According to r²SCAN+rVV10, TlAlTi3O8 (R-3m) has a magnetic moment of 0.00 μ_B/atom.